{"compound": "Mg5ZnO6 (magnesium zinc oxide)", "space_group": "No. 157", "method": "DFT (PBEsol)", "orientationally averaged effective hole mass (harmonic average) [m₀]": 1.153}
{"compound": "Ge4ScBi3Te10", "space_group": "No. 6", "method": "r2SCAN meta-GGA", "orientationally averaged effective hole mass (harmonic average) [m₀]": 0.227}
{"compound": "GaSe (gallium selenide)", "system": "freestanding sheet", "method": "GLLB-SC", "orientationally averaged effective hole mass (harmonic average) [m₀]": 2.810}
{"compound": "ScSb3Se3Te3", "space_group": "No. 8", "method": "DFT-LDA", "orientationally averaged effective hole mass (harmonic average) [m₀]": 0.186}
{"compound": "Al5P3As2", "space_group": "I-4m2", "method": "rSCAN", "orientationally averaged effective hole mass (harmonic average) [m₀]": 0.353}
{"compound": "ordered AlTe0.25Se0.5S0.25", "system": "freestanding sheet, uniaxial strain of +2% in the sheet plane, transverse to the shortest primitive vector", "method": "PBEsol+D3", "orientationally averaged effective hole mass (harmonic average) [m₀]": 0.230, "strain-induced change in total energy [meV/atom]": 2.294, "uniaxial stress (tension positive) [N/m]": 1.297}
{"compound": "NaAlTe2 (sodium aluminum telluride)", "space_group": "No. 140", "system": "+3% [100] uniaxial strain", "method": "DFT (PBE)", "orientationally averaged effective hole mass (harmonic average) [m₀]": 0.740, "strain-induced change in total energy [meV/atom]": -0.149, "uniaxial stress (+ tensile, − compressive) [GPa]": -0.027}
{"compound": "Mg3ZnCd2S3Se3", "space_group": "Cm", "system": "+3% uniaxial strain along [010]", "method": "r2SCAN meta-GGA", "orientationally averaged effective hole mass (harmonic average) [m₀]": 0.473, "strain-induced change in total energy [meV/atom]": 3.522, "uniaxial stress (+ tensile, − compressive) [GPa]": 1.567}
{"compound": "ordered MoSSe0.75Te0.25", "space_group": "No. 6", "method": "r2SCAN meta-GGA", "orientationally averaged effective hole mass (harmonic average) [m₀]": 0.963}
{"compound": "Lu2GaScO6", "space_group": "P-6m2", "system": "+4.5% uniaxial strain along [1-100], other dimensions held", "method": "DFT-LDA", "orientationally averaged effective hole mass (harmonic average) [m₀]": 1.341, "strain-induced change in total energy [meV/atom]": 19.80, "uniaxial stress (+ tensile, − compressive) [GPa]": 11.63}
{"compound": "ordered Sn0.5Ge0.25Si0.25O2", "space_group": "No. 6", "system": "(001) plane strained biaxially by +1.5%", "method": "revTPSS", "orientationally averaged effective hole mass (harmonic average) [m₀]": 1.518}
{"compound": "La4LuSc3O12 (lanthanum lutetium scandium oxide)", "space_group": "No. 2", "system": "strained +4.5% in shear between [010] and [100]", "method": "DFT (PBEsol)", "remark": "doubtful", "orientationally averaged effective hole mass (harmonic average) [m₀]": 1.184}